First-principles data

| formula | system | functional | remark | result |
|---|---|---|---|---|
| ζ-Nb₂O₅ | substitutional cadmium on the niobium site (Cd_{Nb}), each chemical potential set to the energy per atom of the pure element | rev-vdW-DF2 with HSE06 band edges | not checked against measurements | formation energy (E_F = E_g/2) 8.44 eV; equilibrium charge state for a mid-gap Fermi level -3 e |
| uptake of one C₃H₄O₄ by [Sb(OH)₆]⁻ in water, releasing 2 H₂O and forming [Sb(C₃H₂O₄)(OH)₄]⁻ | ligand, in any protonation state: malonate | ωB97M-V/C-PCM//B3LYP-D4 with no outer waters | not checked against measurements, and ωB97M-V/SMD's mean absolute error on binding constants is 9.3 log units | log_10 K (25 °C) 6.2 |